According to r2SCAN, for the best-conducting or the mean polarisation, ZrBCl (P-3m1) has an energy of the first plasmon for the polarisation of highest conductivity or averaged over polarisations of 21.93 eV. According to r²SCAN, 1T-ZrTe2 (P-3m1) has a magnetic moment per atom of 0.0 μ_B/atom. At the PBEsol, quasi-harmonic to first order level, Y2CH2 (P-3m1) shows an average linear thermal expansion coefficient at room temperature (PBEsol) of 7.9 ppm/°C, a DFT-PBEsol average linear TEC in the range 300–1000 K of 10.8 ppm/°C and a thermodynamic Gruneisen parameter γth from PBEsol at room temperature of 1.18. At the r2SCAN+rVV10 level, HfTa2H4 (I41/a) shows a magnetic moment per atom of 0.0 μ_B/atom. At the r²SCAN level, W2B3 (Cmcm) shows an E_form of -0.2 eV atom⁻¹. According to a learned potential, harmonic, on a structure that the potential relaxed and DFT didn't, V3IrB4 (I-4m2) (element: Ir) has a frequency of the softest zone-centre optic mode with a machine-learning interatomic potential (negative when imaginary) of 142 cm⁻¹, a MLIP highest zone-center phonon frequency without the non-analytical correction of 882 cm⁻¹, a lowest vibrational wavenumber among modes that double the unit cell (machine-learned force field, negative when imaginary) of -57 cm⁻¹, a wavenumber of the largest imaginary mode from a machine-learned force field (written as negative, 0 if absent) of -57 cm⁻¹ and a phonon ω_max (MLIP) of 896 cm⁻¹. At the r²SCAN level, LiNb2O5 (Cmcm) shows a magnetic moment per atom of 0.0 μ_B/atom. According to HSE, InGaO3 (R-3) has a calculated band gap of 3.5 eV. When InGaO3 (β-Ga2O3 type, C2/m) is measured, the band gap is 3.3 eV (approximate). According to r2SCAN+rVV10, TlBa2I5 (I4/mcm) has a magnetic moment per atom of 0.0 μ_B/atom. According to r²SCAN, GdReMnH7 (R3m) has an average volume per atom of 9 Å³/atom. According to r²SCAN, MgNi2Be3 (P6/mmm) has a magnetic moment per atom of 0.0 μ_B/atom. According to r2SCAN+rVV10, PbCuScS3 (Cmcm) has an E_form of -1.2 eV atom⁻¹.